Within transition-state theory on HSE06-D3(BJ)//r²SCAN+rVV10, the reaction Ru(PhEt)(Et-chd·H)* + H2 → Ru(Et-chd·H)(H2)* + PhEt on Cu2O(100) with 5.6 bridging OH per nm² (a model of copper's native oxide), carrying the product of O-H* + Ru(PhEt)(Et-chd) → O-Ru(PhEt)(Et-chd·H)* (1.43 nm² cell, gas at 10 Pa) (remark: not checked against measurements; a lower path may exist; from a constrained structure, not a true saddle; with estimated vibrations) is found to have a log10 of the net rate per site in s⁻¹ at 150 °C, for this reaction in the absence of competing ones of -6.8, a log10 of the net rate per site in s⁻¹ at 250 °C, for this reaction in the absence of competing ones of -4.8, a log10 of the net rate per site in s⁻¹ at 350 °C, for this reaction in the absence of competing ones of -3.4 and a log10 of the net rate per site in s⁻¹ at 450 °C, for this reaction in the absence of competing ones of -2.3.

IF(g) + e⁻ → I⁻(g) + F(g) was studied in B2GP-PLYP-D3(BJ)//ωB97X-D3(BJ) (remark: not checked against measurements), where its thermodynamic threshold (T = 0 K) equals -0.32 eV.

Within transition-state theory on r²SCAN+rVV10, the reaction [C5H13O2Si]* + Ru(tmm)(CO)3 → [C5H13O2Si]Ru(tmm)(CO)2* + CO (Ru(tmm)(CO)3 = tricarbonyl(trimethylenemethane)ruthenium) at a full inhibitor layer of trimethoxy(propyl)silane (bound by Si(nPr)(OMe)3 + H* → SiC5H13O2* + CH4O; 1.8 per nm²), less one molecule per cell, on TiN(111), with a full layer of O in the places of the next N, and H on one O in three (1.62 nm² cell, gas at 10 Pa) (remark: not checked against measurements; with estimated vibrations) is found to have a log10(A / s⁻¹) for the reaction from the adsorbed state at 250 °C of 13.3 and a log10(k/s⁻¹) from the adsorbed state at 250 °C of -4.6.

An O atom (bonded to 2 In, 1 Ga and 1 Zn; to 2 In and 1 Zn without the defect; 2.78 Å from the defect) at an O vacancy (charge 0; the missing O was bonded to 2 In and 1 Ga; nearest metals Ga at 1.4 Å, In at 1.8 Å, In at 2.3 Å, Zn at 2.7 Å and Zn at 3.4 Å) in amorphous oxide with a metal composition of In:Ga:Zn = 4:2:3 was studied in r²SCAN (remark: not checked against measurements; a learned potential made the glass; with the core hole its sign may differ), where its initial-state ΔBE(O 1s) vs. the O mean in the defect-free film equals -0.04 eV and its initial-state contribution to the O 1s binding energy shift, referenced to the same atom with no defect present equals 0.10 eV.

Within r²SCAN ΔSCF on r²SCAN+rVV10 geometries, a C atom (in C12H31N4W; bonded to 3 H and C; one of 6 alike) of reacted W(NtBu)2(NMe2)2 (turned into C12H31N4W (with H from the slab, on O)) on α-quartz SiO2(0001) with 9.7 geminal silanols per nm² (coverage 0.70 per nm²) (remark: not checked against measurements; other products may be lower) is found to have a core-level C 1s binding-energy shift (relative to C bonded to 3 H and C in gaseous W(NtBu)2(NMe2)2) of 0.16 eV, an initial-state part of the C 1s shift (relative to C bonded to 3 H and C in gaseous W(NtBu)2(NMe2)2) of 0.70 eV and a final-state (screening) part of the C 1s shift (relative to C bonded to 3 H and C in gaseous W(NtBu)2(NMe2)2) of -0.54 eV.

a P4mm BaTiO3(001) ferroelectric capacitor with MoO2-terminated SrMoO3(001) top and bottom electrodes in short circuit (17 cation planes thick, ending in BaO, cubic perovskite SrMoO3 strained to fit the film, abrupt single-domain model, planes counted from the interface that the polarization points away from) was studied in r²SCAN+rVV10 (remark: not checked against measurements), where its cation ⟨q_Bader⟩ in cation layer 1 equals 1.56 e, its cation ⟨q_Bader⟩ in cation layer 2 equals 2.28 e, its cation ⟨q_Bader⟩ in cation layer 3 equals 1.56 e, its cation ⟨q_Bader⟩ in cation layer 4 equals 2.30 e, its cation ⟨q_Bader⟩ in cation layer 5 equals 1.56 e and its cation ⟨q_Bader⟩ in cation layer 6 equals 2.30 e.

Within r²SCAN+rVV10//rev-vdW-DF2, Ir(CH2CHCH2)2* + O* -> Ir(CH2CHCH2)(CH2CCH2)* + OH* on Ir (211) (remark: this method puts whole depositions too far uphill) is found to have a reaction energy with each species adsorbed separately of -0.18 eV.

Within r²SCAN ΔSCF on r²SCAN+rVV10 geometries, a C atom (in a molecule with no bond to the surface; bonded to 2 O and C) of intact adsorbed CF3COOH on amorphous Al2O3 surface with OH at an areal density of 7.2 nm⁻² (θ = 0.90 nm⁻²) (remark: not checked against measurements; one small patch, and a learned potential made the glass; the surface is metastable, as it has a lower form; at best metastable, as a reacted form is lower; less sure, as electrons probably drifted into a level that the hole pulls down) is found to have a C 1s binding energy shift relative to C bonded to 2 O and C in gas-phase CF3COOH of -1.70 eV and a relaxation contribution to the C 1s chemical shift, referenced to carbon bonded to 2 O and one C in the free CF3COOH molecule of -1.40 eV.

Dichlorobis(cyclopentadienyl)hafnium adsorbed on Mo(110) (clean surface) (in-plane cell area 1.12 nm²) was studied in transition-state theory on r²SCAN+rVV10, where its Arrhenius activation energy of molecular desorption at 250 °C equals 2.39 eV, its base-10 logarithm of the Arrhenius A factor for non-dissociative desorption in s⁻¹ at 250 °C equals 18.2, its log10 of the molecular desorption rate constant in s⁻¹ at 150 °C equals -10.3, its log10 of the molecular desorption rate constant in s⁻¹ at 250 °C equals -4.8, its log10 of the molecular desorption rate constant in s⁻¹ at 350 °C equals -1.2 and its log10 of the molecular desorption rate constant in s⁻¹ at 450 °C equals 1.5.

D022 VNi3 [I4/mmm, tetragonal] was studied in TASK (remark: not checked against measurements), where its ballistic-limit conductance per cross-sectional area, current crossing the (001) plane equals 0.630 ×10¹⁵ S/m², its ballistic-limit conductance per cross-sectional area, current crossing the (100) plane equals 0.596 ×10¹⁵ S/m², its ballistic-limit conductance per cross-sectional area, current crossing the (110) plane equals 0.634 ×10¹⁵ S/m², its ballistic-limit conductance per cross-sectional area, current crossing the (101) plane equals 0.603 ×10¹⁵ S/m², its ballistic-limit conductance per cross-sectional area, current crossing the (111) plane equals 0.637 ×10¹⁵ S/m² and its orientation-averaged ballistic conductance per unit area equals 0.626 ×10¹⁵ S/m².

Within rev-vdW-DF2//r²SCAN+rVV10, the reaction Y* + 3 F* → Y vacancy + YF3(g) at a top Y atom (originally bonded to 3 O and 3 F) on fluorine-terminated bixbyite-type Y2O3(111) with a F surface density of 3.1 nm⁻² (1.94 nm² slab cell) (remark: not checked against measurements) is found to have an energy to desorb the etch product of 7.87 eV.

Within DD-PBE0 on HSE06 geometries, O on C's site next to interstitial H in 4H-SiC [P63mc] (4H polytype, charge 0, spin 1/2, on the quasi-cubic site of C, about C1 symmetry, nucleus: Si with 4 C at 1.88 to 1.89 Å, 3.05 Å from the atom with the most spin) (remark: this charge is never the stable one; rough, as it's sensitive to the k-mesh; the isotropic part lacks core polarization) is found to have an A_iso(²⁹Si) of -32.9 MHz and an anisotropic ²⁹Si hyperfine constant b (A∥ = a + 2b) of -0.68 MHz.